DFT results

[DFT-HSE06] PdRb₂F₃Cl in Amm2: theoretical E_g (direct) = 3.672 eV
[DFT-PBEsol] LiAcFeH₆ (lithium actinium iron hydride) in P3m1, uniaxial strain ∥ [0001]: -1%: theoretical E_g (direct) = 0.550 eV
[DFT-HSE06] Na₂SrBe₂F₈ (sodium strontium beryllium fluoride) in R3̄m, shear strain of +2.4% between the [112̄0] and [11̄00] directions: theoretical E_g (direct) = 9.521 eV, strain energy per atom = -3.947 meV per atom, stress in shear = 0.362 GPa
[r²SCANh] HfAg₂SeO₆ in R3: theoretical E_g (direct) = 1.743 eV, median optical transition energy E_med = 8.896 eV